K3NaV2O7 [C2/m] / r2SCAN / electron density-of-states effective mass 6.5 m_e / effective DOS Nc (T = 300 K) 4.2e+20 cm^-3 / energy difference between the first and second conduction bands 0.02 eV / effective mass (holes) 4.7 m_e / valence-band density-of-states effective mass 5.6 m_e / hole effective density of states (Nv) at room temperature 3.3e+20 cm^-3
Cd3(C4O4)2(OH)2 [C2/m] / r2SCAN+rVV10 / electron density-of-states effective mass 0.59 m_e / effective DOS Nc (T = 300 K) 1.1e+19 cm^-3 / energy difference between the first and second conduction bands 0.55 eV / effective mass (holes) 1.9 m_e / valence-band density-of-states effective mass 4.3 m_e / hole effective density of states (Nv) at room temperature 2.2e+20 cm^-3
TlPaI6 [C2/m] / r2SCAN+rVV10 / electron density-of-states effective mass 31 m_e / effective DOS Nc (T = 300 K) 4.3e+21 cm^-3 / energy difference between the first and second conduction bands 0.08 eV / effective mass (holes) 1.1 m_e / in-plane effective mass of holes 0.90 m_e / valence-band density-of-states effective mass 1.8 m_e
HNO3 [P21/c] / r2SCAN+rVV10 / electron density-of-states effective mass 7.9 m_e / effective DOS Nc (T = 300 K) 5.6e+20 cm^-3 / energy difference between the first and second conduction bands 0.00 eV / effective mass (holes) 8.1 m_e / valence-band density-of-states effective mass 15 m_e / hole effective density of states (Nv) at room temperature 1.5e+21 cm^-3
Sr6Sn2NF [Fm-3m] / r2SCAN+rVV10 / electron density-of-states effective mass 0.22 m_e / effective DOS Nc (T = 300 K) 2.6e+18 cm^-3 / energy difference between the first and second conduction bands 0.00 eV / effective mass (holes) 0.095 m_e / valence-band density-of-states effective mass 0.32 m_e / hole effective density of states (Nv) at room temperature 4.6e+18 cm^-3
MoO3 (molybdic anhydride) [P63] / r2SCAN / electron density-of-states effective mass 2.6 m_e / effective DOS Nc (T = 300 K) 1.1e+20 cm^-3 / energy difference between the first and second conduction bands 0.40 eV / effective mass (holes) 4.2 m_e / valence-band density-of-states effective mass 11 m_e / hole effective density of states (Nv) at room temperature 8.6e+20 cm^-3
Cs2ReI4Cl2 [C2/m] / r2SCAN+rVV10 / electron density-of-states effective mass 7.2 m_e / effective DOS Nc (T = 300 K) 4.9e+20 cm^-3 / ΔE to next CB (same spin) 0.03 eV / effective mass (holes) 0.96 m_e / valence-band density-of-states effective mass 1.6 m_e / hole effective density of states (Nv) at room temperature 5.1e+19 cm^-3
Ag2MgSnS4 [I-4] / r2SCAN / electron density-of-states effective mass 0.21 m_e / effective DOS Nc (T = 300 K) 2.5e+18 cm^-3 / energy difference between the first and second conduction bands 1.74 eV / effective mass (holes) 1.2 m_e / valence-band density-of-states effective mass 1.4 m_e / hole effective density of states (Nv) at room temperature 4e+19 cm^-3